Computed values

PdNi3GeSi3 in R3, gold replacing palladium, 1 out of 4 by HSE06 (remark: doubtful: it includes the strain energy of another functional's geometry) => substitution energy 2.40 eV
A15 Ta3Au, iridium replacing gold, 1 out of 8 by PET-MAD-S 1.6 (machine-learned potential) => substitution energy -1.36 eV
Ta3AlC2 in P63/mmc, Ge substituting for C, 1 in 16 by PBEsol => substitution energy 4.75 eV
Hf2TaRu in P4/mmm, scandium replacing hafnium, 1 out of 16 by PET-MAD-S 1.6 (machine-learned potential) => substitution energy 0.19 eV
NbPd9Al2 in P4/mmm, Au substituting for Pd (site 2 of 4), 1 in 36 by GAM (remark: doubtful: it includes the strain energy of another functional's geometry) => substitution energy 0.22 eV
Pd4BiSe in C2/m, Ag substituting for Pd (next to 1 Bi, 7 Pd and 3 Se), 1 in 16 by MACE-MPA-0 (machine-learned potential) => substitution energy 0.32 eV
cubic perovskite SrFeO3 in Pm-3m, Zn substituting for Fe, 1 in 8 by r2SCAN+rVV10 (remark: doubtful) => substitution energy 1.54 eV
ordered In0.5Al0.5P0.25Sb0.75 in P1, tellurium replacing antimony (site 1 of 3), 1 out of 12 by HSE06 => substitution energy 0.45 eV
Si7C3Ge4 in P1, bismuth replacing silicon (site 6 of 7), 1 out of 14 by PET-OMat-S (machine-learned potential) => substitution energy 1.88 eV
hexagonal Ti5Si3, sodium replacing titanium (15-fold site), 1 out of 20 by HSE06 => substitution energy 3.21 eV
TaNbMoP3 in P3m1, tungsten replacing tantalum, 1 out of 4 by SCAN (remark: doubtful: it includes the strain energy of another functional's geometry) => substitution energy 1.07 eV
HfPtGa in P-62c, tin replacing gallium, 1 out of 12 by r2SCAN => substitution energy 0.57 eV
hcp Ru in P63/mmc, As substituting for Ru, 1 in 36 by r2SCAN => substitution energy 0.79 eV
TaIr in Pmma, copper replacing iridium (site 1 of 2), 1 out of 12 by r2SCAN+rVV10 => substitution energy 1.53 eV
Mo6GaSi in Pm-3, aluminum replacing silicon, 1 out of 4 by MACE-MPA-0 (machine-learned potential) => substitution energy 0.28 eV
La2FeZnO6 in R-3, strontium replacing lanthanum, 1 out of 8 by r2SCAN+rVV10 (remark: doubtful: it includes the strain energy of another functional's geometry) => substitution energy 2.14 eV